crystal & space group & system & theory & result & experiment \\
\hline
HgMnTe$_{2}$ & P-3m1, No. 164 & - & PBEsol & density of states within about 0.2 eV of the Fermi energy 0.514 states/eV per atom; Fermi velocity averaged over the Fermi surface 3.664 10⁵ m/s; maximum atom-resolved spin moment 2.686 μ_B & - \\
ZnSnO3 & R32 & -2.4% biaxial strain in the (0001) plane & GLLB-SC & calculated bandgap 2.8 eV & ZnSnO3 (phase not stated): band gap 3.5 eV (1e+20 carriers per cm³) \\